Simulation summary

| formula | symmetry | method | remark | ω_max(Γ) [1/cm] |
|---|---|---|---|---|
| ZrHf₂SSe₅ | #156 | rVV10 | without LO-TO splitting | 287 |
| InB₄NAs₄ | #160 | DFT (PBEsol) | without LO-TO splitting | 954 |
| BeRbP | #187 | DFT (PBEsol) | without LO-TO splitting | 596 |
| Hf2V3Cu | R-3m | MACE-MPA-0 (machine-learned potential) | without LO-TO splitting | 250 |